Simulation summary

| Crystal | Symmetry | Theory | net spin moment [Bohr magnetons per atom] |
|---|---|---|---|
| Hf2VNbO8 | Pmm2, #25 | GGA-PBEsol | 0.2 |
| TiCr3O6 | R3, #146 | vdW-DF-cx | 0.2 |